1. MgAsP (space group I212121), superlattice period 1 + 1: HSE06 arithmetic mean of the Voigt and Reuss shear moduli 22.68 GPa, Hill-averaged Young's modulus 58.18 GPa, νH 0.283, vL (polycrystal) 4.851 km s⁻¹, shear sound speed (polycrystalline) 2.670 km s⁻¹, elastic Debye temperature θD 313.1 K
2. Sr3Pb3Sn2O2 (space group R-3m), 1 + 1 superlattice: SevenNet-0 (machine-learned potential) arithmetic mean of the Voigt and Reuss shear moduli 17.19 GPa, Hill-averaged Young's modulus 46.81 GPa, νH 0.361, vL (polycrystal) 3.345 km s⁻¹, shear sound speed (polycrystalline) 1.558 km s⁻¹, elastic Debye temperature θD 174.0 K
3. ZnMgO2 (space group P4/nmm), superlattice period 2 + 2: PBEsol arithmetic mean of the Voigt and Reuss shear moduli 93.93 GPa, Hill-averaged Young's modulus 238.6 GPa, νH 0.270, vL (polycrystal) 7.509 km s⁻¹, shear sound speed (polycrystalline) 4.213 km s⁻¹, elastic Debye temperature θD 658.0 K
4. In2AsP (space group P4/mmm), superlattice period 1 + 1: MACE-MPA-0 (machine-learned potential) arithmetic mean of the Voigt and Reuss shear moduli 32.14 GPa, Hill-averaged Young's modulus 83.86 GPa, νH 0.304, vL (polycrystal) 4.270 km s⁻¹, shear sound speed (polycrystalline) 2.264 km s⁻¹, elastic Debye temperature θD 268.0 K